DFT results

Q: What does GGA-PBEsol give for Ag7Co5Cu2 (P4/mmm)?
A: The electronic density of states near the Fermi level (within about 0.4 eV) is 1.011 states/eV per atom, the spin polarization near EF is -72.41 % and the highest spin magnetic moment among all atomic sites is 1.761 μ_B.

Task: estimate the rev-vdW-DF2 result for CrMoP2 (P-6m2) (P-6m2 order with 19% unlike pairs).
Answer: electronic density of states near the Fermi level (within about 0.4 eV) 0.562 states/eV per atom

Task: estimate the GGA-PBEsol result for SeTeZr2 (Amm2).
Answer: electronic density of states near the Fermi level (within about 0.4 eV) 0.407 states/eV per atom and ΔE relative to the Pmc21 configuration -48.88 meV per atom

Q: What does GGA-PBEsol give for Ir3Mn (I4/mmm) (ferromagnetic alignment)?
A: The electronic density of states near the Fermi level (within about 0.4 eV) is 0.982 states/eV per atom, the spin polarization near EF is 17.70 % and the highest spin magnetic moment among all atomic sites is 2.269 μ_B.